DFT results

tetragonal Zr2Co2Ga in P4/mbm | r2SCAN | volume: 16.3 Å³ per atom
ZnGaPS in R3m | HSE06+D3 | computed band gap: 0.00 eV